First-principles data

At the r2SCAN+rVV10 level, the reaction Zn-O + H2O → Zn-OH + H-O of one molecule with one Zn-O bond in InGaZnO4 in the amorphous state (at one 2.05 Å bond picked for a low transition state, with the attacked Zn bonded to 4 O, and the leaving O to 2 Ga and 2 Zn at angles of 99°, 113° and 126° to the bond, before the molecule comes) (remark: a learned potential made the glass) shows a net atomic charge on the attacked Zn (Bader) of 1.31 e and a Bader charge q(O) of the leaving atom of -1.29 e.

According to ωB97M-V without VV10//ωB97X-D3(BJ), gaseous ZrCl2(OMe) (name: dichloro(methoxo)zirconium) has a dipole moment of 3.40 D.

At the ωB97M-V level, the gas-phase reaction Se(OtBu)2 + NH3 → Se(NH2)(OtBu) + tBuOH (remark: not checked against measurements; the barrier from the reactants' complex may be much higher) shows a one-step barrier height in enthalpy at 298 K with respect to the free reactants of 151.2 kJ mol⁻¹, a single-step activation free energy from separated reactants at 298 K and 1 bar of 198 kJ mol⁻¹, a single-step activation free energy from separated reactants at 500 K and 1 bar of 230 kJ mol⁻¹, a single-step activation free energy from separated reactants at 700 K and 1 bar of 261 kJ mol⁻¹ and an entropy change from separated reactants to the transition state of one step (298 K, 1 bar) of -157 J/(mol K).

According to PBEsol, the perovskite compound BaSnO3 ((001) film at +3% biaxial strain, space group Fmmm, pseudocubic axes a ≤ b) (remark: the same calculation in PBEsol on the r2SCAN+rVV10 structure missed its lab check; its symmetry isn't settled; the gap is narrow, which makes responses unsure) has an ε∞ along a of 5.39, an ε∞ (E ∥ b) of 5.42 and an optical-frequency dielectric constant for E ∥ c of 5.28.

According to PBE0-D3(BJ)/SMD//B3LYP-D4, the aqueous cleavage of the Si-N bond of Si(NH2)2F-NHSiH3 (a cluster model of silicon nitride) by HCl (3 further explicit waters, etchant at 1 mol/L, its parts already together, an alternative to the lowest path found, associative path) (remark: this method missed its lab check; ωB97M-V's Si-N barriers are far below those from measured etch rates) has an effective activation Gibbs energy at 25 °C (maximum rise above the lowest preceding minimum, reactants included) of 114.2 kJ mol⁻¹.

According to r2SCAN+rVV10, the reaction Ru(tmm)(CO)3 → Ru(tmm)(CO)2* + CO* (Ru(tmm)(CO)3 = tricarbonyl(trimethylenemethane)ruthenium) at a full inhibitor layer of 1,3-dimethylimidazol-2-ylidene (bound by IMe → C5H7N2* + ½ H2; 3.4 per nm²) on bare Cu(111) (1.48 nm² cell) (remark: not checked against measurements; an unconfirmed saddle) has a ΔE‡ relative to the separated reactants of 1.29 eV, a reaction barrier from the adsorbed state of 1.77 eV and a transition-state energy difference between the inhibited and uninhibited surfaces (inhibited − uninhibited, each at its best site) of 2.05 eV.

According to ωB97M-V//ωB97X-D3(BJ), the gas-phase dissociation NbOBr2⁻ → NbOBr⁻ + Br (remark: not checked against measurements) has a fragmentation energy at 0 K of 4.71 eV.

According to r²SCAN, an O atom (bonded to 1 In, 1 Ga and 1 Zn; 2.75 Å from the defect) at an O vacancy holding two H (charge +2; as one H on metal and a hydroxyl; the missing O was bonded to 2 Ga and 1 Zn; nearest metals Ga at 1.8 Å, Ga at 1.9 Å, Zn at 2.1 Å, Ga at 2.5 Å and Ga at 3.7 Å) in amorphous In-Ga-Zn oxide (In:Ga:Zn = 2:1:1) (remark: such values missed their lab check; a learned potential made the glass) has a ¹⁷O quadrupole coupling constant (C_Q) of 4.93 MHz and a η (EFG) of 0.37.